Calculated properties

Compound & Symmetry & System & Theory & Remark & Result \\
\hline
tetragonal BaTiO$_3$ & P4mm & Ag$_\text{Ba}$ center & DD-RSH-CAM & the perfect host is probably unstable at 0 K; this method missed its lab check & highest stable charge 1 e; lowest stable charge -1 e \\
Cl occupying an interfacial Si site in the coincidence-matched Si-terminated CoSi$_2$(111)/Ta-terminated WC-type TaN(0001) heterostructure & - & 1 solute per 0.86 nm², 7:12 surface unit cell match, twist angle 10.9°, TaN strain -2.2% and -2.2% & r2SCAN & not checked against measurements; an idealized interface, with no sites tried inside the TaN & segregation energy from a substitutional site in bulk CoSi2 (negative if bound) (most stable site) -1.12 eV \\
Al1 N1 & - & B$_\text{Al}$–Hf$_\text{Al}$ pair, defect charge of -1 & r2SCAN & the ground state's spin is unsure & Bader charge of N (one atom 3.1 Å from the defect's centre) -2.40 e; Bader charge of N (one atom 3.3 Å from the defect's centre) -2.28 e; Bader charge of N (one atom 3.4 Å from the defect's centre) -2.40 e; Bader charge of Al (mean over 2 atoms 3.4 Å from the defect's centre) 2.40 e; Bader charge of N (one atom 3.8 Å from the defect's centre) -2.40 e; Bader charge of N (one atom 3.9 Å from the defect's centre) -2.31 e \\
β-Si3N4(0001) with 6.0 NH2 and 6.0 NH per nm² & - & band of the rock of NH2 bonded to Si (4 modes per cell) at the reacting site before the step Ru(chd)(CO)3 → Ru(chd)(CO)2* + CO (chd = 1,3-cyclohexadiene), 1.5 nm² cell & r²SCAN+rVV10 & such values missed their lab check in r2SCAN+rVV10; less sure, as it couples to atoms that were held & harmonic wavenumber (intensity-weighted mean) 882 cm-1; harmonic wavenumber with D in place of H 704 cm-1 \\
β-Ga$_2$O$_3$ & - & Sr$_\text{Ga}$ center, charge +1, spin 1, on the Ga site with 6 O at a mean 2.00 Å, about Cs symmetry, nucleus: O with 3 Ga at 1.87 to 2.08 Å, 2.36 Å from the atom with the most spin, mean of 2 alike & r²SCAN on HSE06 geometries & a lower, rearranged state exists; in a test radical the isotropic part was over 25% off the all-electron value & isotropic ¹⁷O hyperfine coupling a -40.2 MHz; axial ¹⁷O hyperfine coupling b (A∥ = a + 2b) -27.9 MHz \\
initially bare monoclinic WO3(001), after replacing 3.7 O per nm² by 2 F each & - & 1.08 nm² cell & r²SCAN+rVV10 & a rebuilt layer, which a real surface needn't reach; from a provisional projection & mean ICOHP of the intact back bonds to O before the modification (surface W bonded to 1 F of the added atoms) -6.72 eV; mean ICOHP of the intact back bonds to O after the modification (surface W bonded to 1 F of the added atoms) -6.98 eV \\
thermal ALD recipe for Ni$_2$Al$_3$ that doses Ni(PF$_3$)$_4$, Al(N(CH$_3$)$_2$)3 and H$_2$ in that order onto the Al-terminated Ni$_2$Al$_3$(10-11) substrate & - & doses: 10 Pa for 2 s then 100 Pa for 10 s then 100 Pa for 10 s, with 5 s purges & a mean-field microkinetic model on r²SCAN+rVV10//rev-vdW-DF2 (worse than guessing on published processes) & this model missed its lab check; the cycles deposit an excess of the co-reactant's metal, with solid C favoured & net Al growth per cycle (400 °C) 1.7 atoms/nm²; net Ni growth per cycle (400 °C) 0.00 atoms/nm² \\
In1 N1 & - & Nb$_\text{In}$ center & HSE06 + a hydrogenic model with r²SCAN's band mass & an unsure finite-size correction; less sure for a partly filled d or f shell; this method missed its lab check & transition level above valence band (+2/+1) 0.66 eV; transition level below conduction band (+2/+1) 0.02 eV; transition level above valence band (+1/0) 0.68 eV; transition level below conduction band (+1/0) 0.00 eV \\
gas-phase ligand exchange Sc(Me-amd)Cp2 + BH3 → ScHCp2 + BH2N(C(CH3)(NCH3))(CH3) & - & Me-amd: N,N'-dimethylacetamidinate & transition-state theory with Eckart tunneling on ωB97M-V//ωB97X-D3(BJ) & not checked against measurements; the pair may be trapped as a complex & log10 of the rate constant in cm³ molecule⁻¹ s⁻¹ (100 °C, high-pressure limit) -21.5; log10 of the rate constant in cm³ molecule⁻¹ s⁻¹ (200 °C, high-pressure limit) -20.1; log10 of the rate constant in cm³ molecule⁻¹ s⁻¹ (300 °C, high-pressure limit) -19.1; log10 of the rate constant in cm³ molecule⁻¹ s⁻¹ (400 °C, high-pressure limit) -18.4 \\
Ga-Zn-O in the amorphous phase (Ga:Zn at. ratio 1:2) & - & Zn atom (bonded to 4 O; 2.54 Å from the defect) at interstitial H (charge -1; as a hydroxyl; nearest metals Zn at 2.2 Å, Zn at 2.4 Å, Zn at 2.4 Å, Zn at 2.5 Å and Zn at 2.6 Å) & r2SCAN & such values missed their lab check; a learned potential made the glass; metals trap two of the electrons, and in HSE06 such forms are almost never as stable as charge +1; includes a lasting rearrangement of the glass & quadrupole coupling C_Q of ⁶⁷Zn 36.1 MHz; field-gradient asymmetry η 0.24 \\
Nb adatom on free-standing 1H-MoSe$_2$ monolayer with a MoSe_3 vacancy cut from the upper face, one Mo removed with three of its Se neighbours & - & - & RPBE on r²SCAN+rVV10 geometries & the same calculation in r2SCAN+rVV10 missed its lab check & binding energy (at its deepest site, against the free atom, positive if bound) 7.65 eV; energy relative to the free atom (at the transition state for passing through) -7.35 eV; energy relative to an adatom on the pristine sheet (at its deepest site) -5.95 eV; energy relative to an adatom on the pristine sheet (at the transition state for passing through) -5.65 eV \\
rhombohedral Ga1 In1 O4 Zn1 & R3m & Gd$_\text{In}$ center, ordered cell, neutral defect density 1e20 cm⁻³ & r²SCAN + T-matrix and Boltzmann transport & this method missed its lab check; the real, disordered material conducts heat much less well & mean phonon-defect scattering rate from the force-constant change alone (0.5 THz) 0.0022 ns⁻¹; mean phonon-defect scattering rate from the force-constant change alone (1 THz) 0.035 ns⁻¹; mean phonon-defect scattering rate from the force-constant change alone (1.5 THz) 0.18 ns⁻¹; mean phonon-defect scattering rate from the force-constant change alone (2 THz) 0.89 ns⁻¹; mean phonon-defect scattering rate from the force-constant change alone (3 THz) 17 ns⁻¹; mean phonon-defect scattering rate from the force-constant change alone (4 THz) 20 ns⁻¹ \\
Pca2₁ Hf$_{0.25}$Zr$_{0.75}$O$_2$ with 6.25% Si on the cation sites & - & stress-free, one Zr$_{23}$Hf$_7$Si$_2$O$_{64}$ SQS, homogeneous ferroelectric reversal along the tetragonal-mediated path & PBEsol & the same calculation in r2SCAN+rVV10 missed its lab check; a more distorted form of the stress-free polar phase is lower; real films switch at far lower fields & intrinsic coercive field from the path's steepest slope (forward) 10.7 MV/cm; intrinsic coercive field from the path's steepest slope (backward) 8.8 MV/cm \\
amorphous In-Ga-Zn-O (In:Ga:Zn = 1:4:1) & - & O atom (bonded to 2 Ga and 1 Zn; 2.73 Å from the defect) at interstitial H (charge -1; as a hydroxyl; nearest metals Ga at 2.3 Å, Zn at 2.6 Å, Ga at 2.6 Å, In at 2.8 Å and Zn at 2.9 Å) & HSE06 on r²SCAN geometries & such values missed their lab check; a learned potential made the glass; metals trap two of the electrons, and in HSE06 such forms are almost never as stable as charge +1; includes a lasting rearrangement of the glass & quadrupole coupling C_Q of ¹⁷O 5.81 MHz \\
alpha-Al2O3 & R-3c & interstitial Ru, charge +1, spin 1/2, about Ci symmetry & PBEsol on HSE06 geometries & - & net spin on all the Al atoms 0.01 electrons; net spin on all the O atoms 0.27 electrons; net spin on all the Ru atoms 0.72 electrons \\
clean Al(111) & - & band of the Al-Si stretch of Si bonded to Al and three C (mixed with the motion of the slab's own bonds; 2 modes per cell) at the reacting site before the step SiMe3* → SiMe2* + Me* (earlier: SiMe3(NMe2) dissociates at its bond to NMe2), supercell cross-section 1.1 nm² & PBEsol & such values missed their lab check in r2SCAN+rVV10 & harmonic wavenumber (intensity-weighted mean) 349 cm-1 \\